DFT results

Q: What does SevenNet-l3i5 (machine-learned potential) give for BiSb5Ni6 (space group R32, rhombohedral)?
A: The volume is 17.9 Å^3/atom.